Computed values

Formula; Case; Functional; Remark; Zn 1s XPS binding energy shift (initial-state approximation) referenced to the mean of all Zn sites in the defect-free film [eV]; Zn 1s binding energy shift without final-state effects, relative to the same atom in the absence of the defect [eV]
a-InGaZnO₄ (cooling rate 3 K/ps); "Zn atom (bonded to 4 O; 3.74 Å from the defect) at an O vacancy (charge 0; the missing O was bonded to 1 In, 1 Ga and 2 Zn; nearest metals Ga at 1.6 Å, Zn at 1.9 Å, Zn at 2.5 Å, In at 2.5 Å and Ga at 3.5 Å)"; r2SCAN; "not checked against measurements; a learned potential made the glass; with the core hole its sign may differ"; 0.19; 0.04